[rev-vdW-DF2] CH₂C(O)CHC(CH₂)O(a) → CH₂C(O)CHC(CH)O(a) + H(a) on the Ru(0001) surface with a preadsorbed oxygen density of 3.9 atoms/nm², simulation cell of 1.02 nm² in the surface plane (remark: the layer rearranges into a higher form than its reference, and a lower one may exist): breaking C-H bond distance at the TS = 1.69 Å, absolute value of the transition-state imaginary frequency, frozen slab = 635 cm^-1, net charge on the adsorbate at the saddle point (Bader partitioning) = -1.11 e, zero-point vibrational energy correction to the forward reaction barrier = -0.17 eV